Simulation summary

polar orthorhombic (Pca21) HfO2 with W on 12.5% of the cation sites and compensating vacancies on 6.25% of the cation sites (stress-free, one quasi-random Hf26W4O64 cell) was studied in DFT (PBEsol) (remark: not checked against measurements; uncertain, as one strain is very soft), where its bulk modulus (Voigt–Reuss–Hill average) equals 150 GPa and its Hill average of the shear modulus, μ_H equals 77 GPa. monoclinic (P21/c) Hf0.5Zr0.5O2 with Y on 6.25% and Ti on 3.12% of cation sites and compensating vacancies on 1.56% of O sites (stress-free, one quasi-random Zr15Hf14Y2TiO63 cell) was studied in r2SCAN+rVV10 (remark: not checked against measurements), where its bulk modulus (Voigt–Reuss–Hill average) equals 180 GPa and its Hill average of the shear modulus, μ_H equals 93 GPa. Within DFT (PBEsol), polar Pca2₁ ZrO2 with cation-site fractions of 3.12% In and 3.12% Nb (stress-free, one quasi-random Zr30InNbO64 cell) (remark: not checked against measurements) is found to have a bulk modulus (Voigt–Reuss–Hill average) of 202 GPa and a Hill average of the shear modulus, μ_H of 101 GPa. ZrO2 (polar orthorhombic Pca2₁) doped with Ni on 3.12% of the cation sublattice and charge-balanced by vacancies on 1.56% of O sites (stress-free, one quasi-random Zr31NiO63 cell) was studied in DFT (PBEsol) (remark: not checked against measurements), where its bulk modulus (Voigt–Reuss–Hill average) equals 201 GPa and its Hill average of the shear modulus, μ_H equals 96 GPa.